| Formula | Space group | Method | Remark | Largest atomic moment [μB] | Magnetisation [T] | Lead of parallel spins over the best other order [meV per magnetic atom] |
|---|---|---|---|---|---|---|
| F6GdRb3 | P21/c | r2SCAN+rVV10 | the magnetic order is undecided | 6.83 | 0.39 | 0.0 |